formula  symmetry  system  theory  remark  result
cubic NiAl  Pm$\bar{3}$m  unsupported Ø 2.33 nm nanowire with [100] axial orientation, made, periodic Al$_{52}$Ni$_{52}$ cell of 104 atoms, current parallel to the wire, at 300 K  RPBE on rescaled r2SCAN geometries  not checked against measurements  ballistic conductance 41.7 G₀; ballistic conductance per unit cross-sectional area 0.732 ×10¹⁵ S/m²; specific ballistic conductance (G/A) divided by its bulk value 0.758; conductivity ratio σ/σ$_{bulk}$ assuming equal, constant relaxation times 0.436
atomic C adlayer on the Al/Cu-terminated θ-CuAl$_2$(101) surface  -  supercell area of 1.41 nm²  RPBE//rev-vdW-DF2  not checked against measurements; the surface itself rearranges; lies above a mixture of thinner and denser layers in rev-vdW-DF2  E$_f$ per adsorbate at 2.1 nm⁻² (average, referenced to CH$_4$(g) and H$_2$(g)) 2.47 eV; E$_f$ per adsorbate at 4.3 nm⁻² (average, referenced to CH$_4$(g) and H$_2$(g)) 2.44 eV; E$_f$ per adsorbate at 6.4 nm⁻² (average, referenced to CH$_4$(g) and H$_2$(g)) 2.45 eV
HfH(NH)F* → Hf(NH)F* + H* on Hf/N-terminated HfN(100)  -  -  optB88-vdW//rev-vdW-DF2  the same calculation in rev-vdW-DF2 missed its lab check  transition-state energy relative to the adsorbed reactant 0.80 eV
a-InGaZnO (In:Ga:Zn = 1:3:2)  -  O atom (bonded to 2 Ga and 1 Zn; 3.60 Å from the defect) at an O vacancy (charge 0; the missing O was bonded to 1 Ga and 3 Zn; nearest metals Zn at 1.2 Å, Ga at 1.4 Å, Zn at 3.0 Å, Zn at 3.2 Å and Ga at 3.2 Å)  r²SCAN  such values missed their lab check; a learned potential made the glass; includes a lasting rearrangement of the glass  ¹⁷O NMR quadrupolar coupling parameter C_Q -4.12 MHz; asymmetry parameter of the nuclear quadrupole interaction 0.78
amorphous In-Ga-O with In:Ga = 1:2  -  O atom (neighbours Ga at 1.83 Å (which has 4 O), Ga at 1.85 Å (4 O), In at 2.53 Å (6 O); 2.79 Å from the defect) at an O vacancy (charge +2; the missing O was bonded to 1 In and 3 Ga; nearest metals Ga at 1.8 Å, Ga at 2.3 Å, In at 2.8 Å, Ga at 3.2 Å and Ga at 3.5 Å), broadening of 1 eV, energy axis shifted so the ZnO peak matches experiment  LAK with a full core hole on r2SCAN geometries  not checked against measurements; a learned potential made the glass  cross section at the 1st of 2 maxima in the O K-edge NEXAFS spectrum 1.03 Mb; σ$_{abs}$ at O K-edge peak 2 of 2 0.92 Mb
cubic Mo  Im$\bar{3}$m  randomly distributed substitutional Zn on Mo sites, 12.0 defects per 100 lattice sites, static lattice, directionally averaged  r2SCAN + Kubo-Greenwood on PBEsol geometries  -  residual resistivity ρ$_0$ 69.4 μΩ cm; residual resistivity per unit defect concentration 5.8 μΩ cm per % of sites
AlN  -  Li$_{Al}$-Ti$_{Al}$ pair, charge 0, spin 1/2, about Cs symmetry, nucleus: N with 3 Al at 1.82 to 1.84 Å and 1 Li at 1.94 Å, 3.33 Å from the atom with the most spin, mean of 2 alike  HSE  -  nitrogen-14 hyperfine interaction tensor eigenvalue closest to zero 1.21 MHz; intermediate-magnitude principal value of the ¹⁴N hyperfine tensor 1.22 MHz; principal ¹⁴N hyperfine coupling constant of largest magnitude 7.07 MHz; core polarisation term of the ¹⁴N isotropic HFCC -1.81 MHz
the reactant complex of the gas-phase abstraction GeCl2 + SiCl3 → GeCl + SiCl4  -  doublet  r2SCAN-D4//ωB97X-D3(BJ)  not checked against measurements  relative enthalpy ΔH at 298 K (isolated reactants taken as zero) -110.3 kJ/mol
amorphous Ga-Zn oxide (Ga:Zn = 5:1)  -  H atom (of a hydroxyl; nearest O at 0.970 and 2.37 Å; its O has Ga at 1.91 Å (which has 4 O), Ga at 1.94 Å (5 O)) at interstitial H (charge +1; as a hydroxyl; nearest metals Ga at 2.4 Å, Ga at 2.5 Å, Ga at 2.9 Å, Ga at 3.0 Å and Ga at 3.0 Å)  r²SCAN  such values missed their lab check, which had only other elements; a learned potential made the glass  C_Q (e²qQ/h) of ²H 0.281 MHz; asymmetry parameter of the nuclear quadrupole interaction 0.09
slab of orthorhombic Hf$_{0.5}$Zr$_{0.5}$O$_2$ between the (001) faces of two tungsten electrodes, with a further 6.0 O atoms per square nanometre  -  Zr atom (bonded to 6 O at 2.07 to 2.25 Å and 1 F at 2.13 Å; bonded to the added F; 2.8 Å into the orthorhombic Hf0.5Zr0.5O2 from the electrode's outer plane that the polarization points towards) at F on O's site (2.4 Å into the orthorhombic Hf0.5Zr0.5O2 from the electrode's outer plane that the polarization points towards) in a stack  LAK ΔSCF on r2SCAN geometries  atoms' shifts narrowly missed their lab check; one small model of the interface; the stack has a lower, rebuilt form; a final state screened by an electron from the metal, up to 1 eV under the poorly screened one; the oxide's binding energies are probably too high  Fermi-referenced Zr 3d binding energy of the solid minus the vacuum-referenced value for ZrF$_4$ gas -9.61 eV
bare (010) face of beta-Ga$_2$O$_3$  -  Mo atom (in ClMoO2; bonded to 2 O and Cl, and to 2 O of the surface) of reacted MoO2Cl2 (split into ClMoO2 (on Ga and O) and Cl (on Ga)), surface concentration Γ = 0.73 nm⁻²  HSE06 ΔSCF on r2SCAN+rVV10 geometries  its lab check passed, but had no case like this; the surface is metastable, as it has a lower form; its calibration, in a metal, may not carry over; other products may be lower; less sure, as electrons probably drifted into a level that the hole pulls down; functionals disagree widely; less sure for a transition metal in a compound  Mo 3d5/2 binding energy (referenced to the vacuum level of the adsorbate-free surface, calibrated to one measured line) 239.25 eV
4H-SiC  -  C$_{Si}$-C$_{Si}$ pair, lowest-energy configuration for each charge state  r²SCAN  the pair may not be bound; not checked against measurements  V$_{rel}$ (q = 0) -19.2 Å^3; rate of change of formation energy with (001) in-plane biaxial tensile strain at charge 0 501 meV/%; strain derivative of the defect formation energy for uniaxial stress along [100] (tensile strain positive), charge state 0, minimum over defect orientations 196 meV/%; dE_f/dε for uniaxial stress ∥ [100] (ε > 0 in tension, q = 0, max. over orientations) 210 meV/%